Calculated properties

Q: What does DFT-r2SCAN give for ZrTi2TaSi8 in Pmm2?
A: The mean density of states in a window of roughly ±0.4 eV centred on EF is 0.334 states/eV per atom.

Q: What does GFN1-xTB (tight binding) give for the niobium titanium oxide NbTi₃O₈ in P2/m (+3% shear strain between [010] and [001]) (remark: doubtful: the cells may differ in a second way, such as a distortion that only some of them made, so their differences needn't come from the stated change)?
A: The mean density of states in a window of roughly ±0.4 eV centred on EF is 0.328 states/eV per atom, the energy relative to the unstrained structure is -0.326 meV/atom and the shear stress τ is 1.916 GPa.

Q: What does DFT-r2SCAN give for the niobium tungsten sulfide NbW₃S₈ in Imm2 (-3% biaxial strain in the (010) plane)?
A: The mean density of states in a window of roughly ±0.4 eV centred on EF is 0.262 states/eV per atom.

Q: What does DFT-PBEsol give for the titanium iridium oxide TiIr₃O₈ in C2/m (+2.4% uniaxial strain along [010])?
A: The mean density of states in a window of roughly ±0.4 eV centred on EF is 0.416 states/eV per atom, the energy relative to the unstrained structure is 6.615 meV/atom and the longitudinal stress in uniaxial tension (+) or compression (−) is 8.645 GPa.

Task: estimate the DFT-r2SCAN result for HfWO4 in Pmn21.
Answer: mean density of states in a window of roughly ±0.4 eV centred on EF 0.337 states/eV per atom

Task: estimate the vdW-DF-cx result for Si₃CGe₂ in Cm.
Answer: mean density of states in a window of roughly ±0.4 eV centred on EF 0.133 states/eV per atom

Q: What does r2SCAN+D3(BJ) give for 1T-PtSSe (P3m1 order with 50% unlike pairs) (remark: doubtful)?
A: The mean density of states in a window of roughly ±0.4 eV centred on EF is 0.146 states/eV per atom.

Q: What does DFT-PBE give for ZrV₅CN₅ in P3m1?
A: The mean density of states in a window of roughly ±0.4 eV centred on EF is 0.460 states/eV per atom.

Q: What does DFT (LDA) give for the La-Zn compound La₂Zn₁₇ in R3̄m (+1.5% uniaxial strain along [1-100])?
A: The mean density of states in a window of roughly ±0.4 eV centred on EF is 0.264 states/eV per atom.

Task: estimate the LDA (VWN) result for rhenium sulfide selenide in P6̄m2.
Answer: mean density of states in a window of roughly ±0.4 eV centred on EF 0.719 states/eV per atom

Task: estimate the DFT-r2SCAN result for Al₆N₃P₂As in P3m1 (on the lattice of Ga6N3P2As).
Answer: mean density of states in a window of roughly ±0.4 eV centred on EF 0.040 states/eV per atom

Q: What does DFT-PBEsol give for V2WTiO8 in Pm?
A: The mean density of states in a window of roughly ±0.4 eV centred on EF is 0.403 states/eV per atom, the spin polarization ratio near the Fermi energy is 65.65 % and the maximum spin magnetic moment on a single atom is 1.197 Bohr magnetons.

Q: What does r2SCAN+rVV10 give for B₄N₃Sb in Amm2?
A: The mean density of states in a window of roughly ±0.4 eV centred on EF is 0.104 states/eV per atom.

Q: What does DFT-r2SCAN give for CsS₂O₆ in Fd3̄m?
A: The mean density of states in a window of roughly ±0.4 eV centred on EF is 0.052 states/eV per atom.

Q: What does DFT-PBE give for the barium copper chromium fluoride Ba₂CuCrF₈ in Fmmm (-0.75% biaxial strain in the (100) plane) (remark: doubtful)?
A: The mean density of states in a window of roughly ±0.4 eV centred on EF is 0.389 states/eV per atom and the spin polarization ratio near the Fermi energy is 43.38 %.

Q: What does PBE+D3(BJ) give for platinum diarsenide in P3̄m1?
A: The mean density of states in a window of roughly ±0.4 eV centred on EF is 0.456 states/eV per atom.

Q: What does DFT (LDA) give for the hafnium zirconium titanium selenide Hf₂ZrTiSe₈ in P3̄m1 (-1.2% biaxial strain in the (0001) plane)?
A: The mean density of states in a window of roughly ±0.4 eV centred on EF is 0.229 states/eV per atom.

Task: estimate the DFT-PBEsol result for the palladium nickel germanide PdNiGe₂ in P2₁/c (+1.5% biaxial strain in the (001) plane).
Answer: mean density of states in a window of roughly ±0.4 eV centred on EF 0.352 states/eV per atom

Task: estimate the DFT-r2SCAN result for the niobium tungsten silicide Nb₃WSi₈ in Immm.
Answer: mean density of states in a window of roughly ±0.4 eV centred on EF 0.261 states/eV per atom

Q: What does DFT-PBEsol give for Sc2OSeTe in R3m?
A: The mean density of states in a window of roughly ±0.4 eV centred on EF is 0.162 states/eV per atom.

Task: estimate the revPBE result for Sn₂GeSiSe₈ in Cmm2.
Answer: mean density of states in a window of roughly ±0.4 eV centred on EF 0.419 states/eV per atom

Q: What does GFN1-xTB (tight binding) give for TaMo₃S₅Se₃ in Pm (+1.5% uniaxial strain along [001])?
A: The mean density of states in a window of roughly ±0.4 eV centred on EF is 0.285 states/eV per atom, the energy relative to the unstrained structure is 1.024 meV/atom and the longitudinal stress in uniaxial tension (+) or compression (−) is 1.172 GPa.

Task: estimate the DFT-r2SCAN result for SrHfMn2Ga10 in Pmmm.
Answer: mean density of states in a window of roughly ±0.4 eV centred on EF 0.557 states/eV per atom

Q: What does DFT (LDA) give for Pt₂TeSe₃ in P2/m (+1% biaxial strain in the (001) plane) (remark: doubtful)?
A: The mean density of states in a window of roughly ±0.4 eV centred on EF is 0.292 states/eV per atom.

Task: estimate the DFT-r2SCAN result for the strontium zirconium ruthenium oxide Sr₃ZrRuO₇ in I4mm (at 4 GPa).
Answer: mean density of states in a window of roughly ±0.4 eV centred on EF 0.169 states/eV per atom, spin polarization ratio near the Fermi energy -85.68 % and maximum spin magnetic moment on a single atom 1.138 Bohr magnetons

Task: estimate the AM05 result for the calcium manganese nitride Ca₂Mn₂N in P4/mmm.
Answer: mean density of states in a window of roughly ±0.4 eV centred on EF 0.907 states/eV per atom and maximum spin magnetic moment on a single atom 4.176 Bohr magnetons

Task: estimate the DFT (LDA) result for Si₇C₄Ge₃ in Imm2 (-3.6% biaxial strain in the (001) plane).
Answer: mean density of states in a window of roughly ±0.4 eV centred on EF 0.165 states/eV per atom and mean in-plane stress (negative in compression) -9.228 GPa

Task: estimate the r2SCAN+rVV10 result for the Ni-Au-Ag compound Ni₂AuAg in C2/m (no spin).
Answer: mean density of states in a window of roughly ±0.4 eV centred on EF 1.115 states/eV per atom

Task: estimate the DFT-PBE result for Si3C2Ge in Cm (at 3 GPa).
Answer: mean density of states in a window of roughly ±0.4 eV centred on EF 0.178 states/eV per atom

Task: estimate the r2SCAN+rVV10 result for Nb₂Mo₂Se₅Te₃ in Pm (-1.6% uniaxial strain along [001]).
Answer: mean density of states in a window of roughly ±0.4 eV centred on EF 0.373 states/eV per atom, energy relative to the unstrained structure 1.089 meV/atom and longitudinal stress in uniaxial tension (+) or compression (−) -0.800 GPa

Q: What does GFN1-xTB (tight binding) give for Pt₂SSe₃ in P2₁/m (-1.5% uniaxial strain along [001]) (remark: doubtful: it relaxed to a cell whose proportions differ from the given one's by over 8%)?
A: The mean density of states in a window of roughly ±0.4 eV centred on EF is 0.144 states/eV per atom, the energy relative to the unstrained structure is 0.161 meV/atom and the longitudinal stress in uniaxial tension (+) or compression (−) is -0.205 GPa.

Q: What does DFT-PBEsol give for the titanium carbide Ti₆C₅ in C2/m (on the lattice of Hf6C5)?
A: The mean density of states in a window of roughly ±0.4 eV centred on EF is 0.498 states/eV per atom.